When orthorhombic MgFePdPt (space group Pmm2) is calculated with r2SCAN, the magnetic moment is 0.93 μB per atom. When rhombohedral NaYbO2 (space group R-3m) is calculated with PBEsol, the atomic volume is 13.0 A^3/atom.